First-principles data

* Ir4RuCo3 (P4/mmm), 193Ir Mössbauer effect: r²SCAN ⟨δ⟩ relative to Ir metal 0.68 mm/s
* AlIr5La2B2 (P4/mbm), 193Ir Mössbauer effect: r²SCAN ⟨δ⟩ relative to Ir metal -0.12 mm/s
* W2NiIr9 (P4/mmm), 193Ir Mössbauer spectrum: r²SCAN ⟨δ⟩ relative to Ir metal 0.40 mm/s
* Sn3ZnIr2Ca2 (Cm), 193Ir Mössbauer effect: r²SCAN ⟨δ⟩ relative to Ir metal 0.14 mm/s
* Ir2RhCoLa6 (R3), 193Ir Mössbauer effect: r²SCAN ⟨δ⟩ relative to Ir metal 3.39 mm/s
* Zn12Ir5Sr2 (R-3m), 193Ir Mössbauer effect: r²SCAN ⟨δ⟩ relative to Ir metal -0.31 mm/s
* SrIr6Ge3Si (P-6m2), 193Ir Mössbauer spectrum: r²SCAN ⟨δ⟩ relative to Ir metal -0.91 mm/s
* Ir2CoMn (I-4m2), 193Ir Mössbauer effect: r²SCAN ⟨δ⟩ relative to Ir metal 0.67 mm/s